Calculated properties

- wurtzite ZnO with Cd on 25% of the cation sites, (0001) film at +3% biaxial strain, one quasi-random Zn36Cd12O48 cell, lowest unconstrained path found for polarization reversal in 48 formula units: HSE06 on r²SCAN+rVV10 geometries (remark: not checked against measurements) ΔE$_{sw}$ (switching barrier) 43.8 meV per formula unit